[N12] MgAgCl3 (P-31m), (10-10) face, 11.4 Å thin film: IP = 7.21 eV
[r2SCAN meta-GGA] AuSnAs (P3m1), (11-20) face, 7.8 Å thin film: work function = 4.66 eV
[MACE-MPA-0 (machine-learned potential)] TbNiSb2 (P4/nmm), (100) surface, 6.4 Å film: specific surface energy = 0.80 J/m²
[DFT (PBEsol)] Y2RuCoSi2 (P-4m2), neutral Co-on-Y antisite, 24-atom cell: N(E) within ~0.4 eV of EF = 0.661 states/eV per atom, near-EF spin polarization = -13.25 %
[r2SCAN+SOC] W4MoGe5Si5 (Cm), neutral germanium vacancy defect (VGe) (next to 2 Ge, 3 Si and 5 W), 30-atom cell, μi = μi(pure element) (remark: doubtful: it includes the strain energy of another functional's geometry): E_f = 1.60 eV
[DFT-LDA] Cs2OsCl6 (Fm-3m), (111) surface, 11.7 Å film (remark: doubtful: it includes the strain energy of another functional's geometry): specific surface energy = 0.14 J/m²
[HSE06 hybrid DFT] CsTlO2 (R-3m), (11-20) face, 5.3 Å thin film: calculated smallest direct gap = 3.179 eV
[DFT-LDA] Ga2PAs, film, in (010) orientation,, ~14 Å thick ({11-20} of the parent hexagonal lattice), outermost As replaced by Sb: electron affinity = 4.41 eV